Simulation summary

Task: estimate the PBEsol result for a (001) superlattice of perovskite SrTiO3 and LaAlO3 (2 and 2 cation planes in turn, stress-free) (remark: not checked against measurements).
Answer: energy relative to 0.5 perovskite SrTiO3 + 0.5 perovskite LaAlO3 35.7 meV per formula unit